DFT results

r2SCAN+rVV10 with HSE06 band edges run on TiS3 in P21/m, F on S's site, site 2e at 0.74 0.25 0.45, in the growth that favours it most (remark: further charges may be stable) finished: formation energy with Fermi level at valence band top (charge +1) = 0.25 eV, formation energy with Fermi level at valence band top (charge 0) = 1.25 eV